Simulation summary

With PBEsol on HSE06 geometries, we obtain for Mo on In's site in bixbyite In2O3 (Ia-3) (charge +2, spin 1/2, on the In site with 6 O at a mean 2.19 Å, about C2 symmetry, nucleus: In with 6 O at 2.17 to 2.22 Å, 5.12 Å from the atom with the most spin) a quadrupole coupling eQVzz/h of ¹¹⁵In of -81.9 MHz and a net spin on the atom (in its Voronoi cell) of 0.002 electrons.